DFT results

PBEsol ΔSCF on r2SCAN geometries predicts that a Pt atom (bonded to 1 C at 1.98 Å, 6 Pt at 2.70 to 3.08 Å and 1 Hf at 3.06 Å; bonded to the added C; 0.3 Å outside the electrode's outer plane) at C on O's site (1.3 Å outside the electrode's outer plane) in a stack of m-HfO2(010) between Pt(111) electrodes (remark: atoms' shifts narrowly missed their lab check; one small model of the interface; atoms move off their sites) has a Pt 4f core-electron binding energy (CEBE) minus its mean inside the electrode without the defect of 0.55 eV, a ΔE_init(Pt 4f) relative to the mean binding energy inside the electrode of the defect-free cell of 0.16 eV and a final-state contribution to the Pt 4f core-level shift relative to the mean line inside the electrode without the defect of 0.39 eV.